tetragonal YSi<sub>2</sub>(103)/GaSe(0001) [P6<sub>3</sub>/mmc] interface by r2SCAN+rVV10 -> shortest interatomic distance across the interface 3.03 Å, potential step due to the interface dipole 0.258 eV